DFT results

HSE06@PBE gives a sheet of β-GaSe [P63/mmc] (1 layer) an electron affinity of 3.42 eV. When GaSe (phase not stated) is measured, the electron affinity is 3.35 eV.

rev-vdW-DF2 predicts that the ordered TiSe0.5S0.5 (100) surface [Imm2] (6.6-Å-thick slab) has an electron affinity of 4.01 eV.

PBE gives the (100) surface of LiC [Immm] (9.1 Å film) an electron affinity of 2.72 eV.

HSE06@PBE predicts that an atomically thin sheet of ordered In0.5Ga0.5S0.5Se0.5 [P63mc] (2L) (remark: doubtful) has an electron affinity of 3.68 eV.

optB88-vdW gives an atomically thin sheet of ordered PbSe0.125S0.875 an electron affinity of 2.86 eV.

HSE06@PBE gives the (11-20) surface of alpha-LiGaO2 [R-3m] (5.8 Å film) an electron affinity of 3.13 eV.

LAK gives the ordered In0.2Ga0.8P (11-20) surface [R3m] (3.9-Å-thick slab) an electron affinity of 3.61 eV.

r2SCAN gives the (11-20) surface of SnSiGe2 [R3m] (4.1 Å film, hydrogen-capped) an electron affinity of 2.94 eV.

r2SCAN gives the dirhodium trioxide (0001) surface [R-3c] (9.2-Å-thick slab) an electron affinity of 4.43 eV.

PBEsol gives the SnNaP (11-20) surface [P63mc] (9.8-Å-thick slab) an electron affinity of 3.58 eV.

PBEsol predicts that the B1 caesium chloride (001) surface (3.4-Å-thick slab) has an electron affinity of 1.17 eV.

PBE+D3(BJ) gives an atomically thin sheet of TiZr2SSe5 [Cm] (1L) an electron affinity of 5.32 eV.

HSE06@PBE predicts that a sheet of InGaSeTe [P3m1] (2 layers) (remark: doubtful) has an electron affinity of 4.04 eV.

WC gives an atomically thin sheet of boron nitride [P-6m2] (3L) an electron affinity of 1.47 eV. In the lab, BN (cubic, F-43m) shows an electron affinity of -0.3 eV.

LDA gives a (001)-oriented film of calcium dibromide (t ≈ 11 Å, outermost Ca atoms replaced with Sn) an electron affinity of 3.64 eV.

LDA gives the ordered InAs0.6Sb0.4 (100) surface [I-4m2] (4.4-Å-thick slab) an electron affinity of 3.99 eV.